{"formula": "Hf2SSe2Te", "sg": "Pm", "case": "sheet, 1 layer", "xc": "rev-vdW-DF2", "conduction band minimum below the vacuum level [eV]": 5.03}
{"formula": "Al₂CS(112̄0) surface", "sg": "#160", "case": "6.8 Å film", "xc": "PBE", "conduction band minimum below the vacuum level [eV]": 3.92}